First-principles data

compound & system & method & remark & result \\
\hline
CO on bare θ-TaN(0001) with an Ta outermost layer & non-dissociative adsorption, θ = 1.12 nm⁻² & r²SCAN+rVV10 & a lower site may have been missed; the surface is metastable, as it has a lower form & shortest bond from adsorbate O to surface Ta 2.20 Å; shortest bond from adsorbate C to surface Ta 2.01 Å; largest adsorption-induced change in C-O bond length 0.237 Å \\
AlMe2(OiPr) adsorbed on bare Ta(110) & non-dissociative adsorption, θ = 0.81 nm⁻² & rev-vdW-DF2 & at best metastable, as a reacted form is lower in r2SCAN+rVV10 & shortest bond from adsorbate O to surface Ta 2.06 Å \\